intermetallic Sc3Co2Zn (space group P4/mmm) by PBEsol -> heat of formation -0.38 eV per atom
Ge2SbTe3 (space group P2_1/m) by HSE06 (remark: doubtful: it includes the strain energy of another functional's geometry) -> heat of formation 0.01 eV per atom
intermetallic Ti5VGa6 (space group Immm) by PET-OMat-S (machine-learned potential) -> heat of formation -0.43 eV per atom
intermetallic Pt5Sn (space group C2/m) by optPBE-vdW (remark: doubtful: it includes the strain energy of another functional's geometry) -> heat of formation -0.18 eV per atom
Hf5Si4 (hafnium silicide) (space group P4_12_12) by r2SCAN -> heat of formation -0.84 eV per atom
intermetallic Pd2AgSn2 (space group P-3m1) by PET-OMat-S (machine-learned potential) -> heat of formation -0.38 eV per atom
intermetallic AuCuSn2 (space group R-3) by r2SCAN+SOC (remark: doubtful: it includes the strain energy of another functional's geometry) -> heat of formation -0.06 eV per atom
SrAs2SeS3 (space group P1) by PBEsol -> heat of formation -0.67 eV per atom
AuGa5Te8 (gold gallium telluride) (space group P-42m) by PET-OMat-S (machine-learned potential) -> heat of formation -0.30 eV per atom
WReS2Se2 (space group Cm) by PET-MAD-S 1.6 (machine-learned potential) (remark: doubtful: it includes the strain energy of another functional's geometry) -> heat of formation -0.53 eV per atom
CoAlGe (cobalt aluminum germanide) (space group P4/nmm) by LDA (remark: doubtful: it includes the strain energy of another functional's geometry) -> heat of formation -0.35 eV per atom
In5AlP6 (indium aluminum phosphide) (space group R3) by PBEsol -> heat of formation -0.27 eV per atom
La3Pd (space group Cmcm) by PET-OMat-S (machine-learned potential) -> heat of formation -0.42 eV per atom
CsKAl2Te4 (cesium potassium aluminum telluride) (space group C2) by MS2 (remark: doubtful: it includes the strain energy of another functional's geometry) -> heat of formation -0.86 eV per atom
ScIn2N3 (scandium indium nitride) (space group P-3m1) by HSE06 (remark: doubtful: it includes the strain energy of another functional's geometry) -> heat of formation -0.50 eV per atom
Sn4O3Se3Te2 (space group Pm) by r2SCAN (remark: doubtful: it includes the strain energy of another functional's geometry) -> heat of formation -0.62 eV per atom